Calculated properties

Mo₃CsI₃Cl₄ [P-31c] / r2SCAN+U+rVV10 / energy separation ΔE to the next valence band: 0.00 eV
ErCaKCl₆ [P-31c] / r2SCAN+rVV10 / energy separation ΔE to the next valence band: 0.00 eV
C6H5F3N2OS [Pnma] / r2SCAN+rVV10 / energy separation ΔE to the next valence band: 0.00 eV
AgLuBaSe₂S [Cmcm] / r2SCAN+rVV10 / energy separation ΔE to the next valence band: 0.07 eV
InNaCs₂I₆ [Fm-3m] / r2SCAN+rVV10 / energy separation ΔE to the next valence band: 0.00 eV
RbHgTlTe [F-43m] / r2SCAN+rVV10 / energy separation ΔE to the next valence band: 0.76 eV
C₁₂H₁₄N₂O [P-1] / r2SCAN+rVV10 / energy separation ΔE to the next valence band: 0.00 eV
BaB₂H₆ [R3m] / r2SCAN+rVV10 / energy separation ΔE to the next valence band: 1.08 eV
PaNa₇S₆ [R3] / r²SCAN / energy separation ΔE to the next valence band: 0.01 eV
ZnCs₂GeS₄ [Fddd] / r2SCAN+rVV10 / energy separation ΔE to the next valence band: 0.00 eV
Rb3Dy2ErS6 [C2/m] / r2SCAN+rVV10 / energy separation ΔE to the next valence band: 0.00 eV
C₁₂H₁₀ClN₃O₄ [P-1] / r2SCAN+rVV10 / energy separation ΔE to the next valence band: 0.38 eV
NbY₂LiO₆ [P2₁/c] / r²SCAN / energy separation ΔE to the next valence band: 0.00 eV
Na5Br4Cl [Immm] / r2SCAN+rVV10 / energy separation ΔE to the next valence band: 0.03 eV
LuBaHO₂ [P3₂21] / r²SCAN / energy separation ΔE to the next valence band: 0.27 eV
AgAsF₆ [Fm-3m] / r²SCAN / energy separation ΔE to the next valence band: 0.00 eV